the gas-phase protolysis Mo(NH2)Cl4 + NH3 → Mo(NH2)2Cl3 + HCl by transition-state theory with Eckart tunneling on r2SCAN-D4//ωB97X-D3(BJ) (remark: the same calculation in ωB97M-V missed its lab check on rates) → log₁₀ of the rate coefficient in cm³ molecule⁻¹ s⁻¹ at 100 °C in the high-pressure limit -17.5, log₁₀ of the rate coefficient in cm³ molecule⁻¹ s⁻¹ at 200 °C in the high-pressure limit -16.7, log₁₀ of the rate coefficient in cm³ molecule⁻¹ s⁻¹ at 300 °C in the high-pressure limit -16.1, log₁₀ of the rate coefficient in cm³ molecule⁻¹ s⁻¹ at 400 °C in the high-pressure limit -15.7
amorphous ZrSiO4, one H2O molecule by transition-state theory on PBE0-D3(BJ) on r2SCAN+rVV10 geometries (remark: not checked against measurements; a learned potential made the glass; may hold only below about 10^-7 Pa; for the intact gas, which may also react with the glass; uncertain by an order of magnitude or more; a real film may be far more permeable; in some cells one of the path's saddles is unconfirmed, so the barrier may be too low, or a lower path may be missing) → log₁₀[P/(mol m⁻¹ s⁻¹ Pa⁻¹)] for the dilute gas at 25 °C, 5-cell median -28.5
β-ZrF4(100) with one added ZrF4 unit, reaction Zr* + 4 F* + 2 SiI4(g) → ZrF2I2(g) + 2 SiFI3(g) at the added Zr atom (originally bonded to 6 F), 1.54 nm² cell by r2SCAN+rVV10 (remark: this method missed its lab check on which materials etch) → total reaction energy per atom removed 1.50 eV
hydroxylated monoclinic HfO2(001), with 7.6 bridging OH per nm², after adding 7.6 HF per nm², one impact of a neutral 25 eV Ar atom, along the normal, straight-in line passing 1.80 Å from H (z = +0.1 Å) and 0.96 Å from F (z = −0.9 Å), z from the top, slab at 0 K by r2SCAN molecular dynamics (remark: one trajectory, not a mean) → maximum depth d_max of Ar below the topmost host atom (negative above it) 1.19 Å, projectile–F d_min over the whole run 1.68 Å, projectile–H d_min over the whole run 1.97 Å, projectile–Hf d_min over the whole run 2.21 Å, projectile–O d_min over the whole run 2.01 Å